Calculated properties

- BaSrAuAs in F-43m, #216: r2SCAN+rVV10 gap slope with pressure -12.7 meV/GPa, calculated gap slope with log volume 0.57 eV, calculated least direct gap slope with log volume 0.62 eV, hydrostatic bulk modulus 45.0 GPa
- Cs2Au2Se3 in C2/c: r2SCAN+rVV10 hole mass (at 8° from the normal to the bc plane) 0.65 m_e, hole mass (at 8° from c) 6.4 m_e, hole mass (along b) 29 m_e